compound, symmetry, case, functional, surface energy [J/m2]
Ru₅Ni₂(11-20) slab, "R-3m, #166", film thickness 5.3 Å, r2SCAN, 2.8
Na₂ThAg₂Se₄(001) slab, "C2/m, #12", film thickness 13.9 Å, r2SCAN, 0.2